Calculated properties

ordered PbS₀.₅Se₀.₅ in I4₁/amd, (101) facet, 10.7 Å thick
functional: PET-OMat-S (machine-learned potential)
E_surf: 0.20 J m⁻²